Ta₄GaSiN₂ [P6̄m2]; HSE12; theoretical energy band gap: 0.00 eV
Ga₃Al₃P₄As₂ [P3m1]; PBEsol; wavenumber of the lowest-lying optical phonon at the Brillouin zone centre (negative if imaginary): 47.65 cm^-1; orientation-averaged phonon thermal conductivity at room temperature: 36.17 W/m-K; in-plane (⊥ c) lattice thermal conductivity at room temperature: 42.10 W/m-K; Tr(κ_L)/3 at room temperature with zero isotopic mass variance: 36.90 W/m-K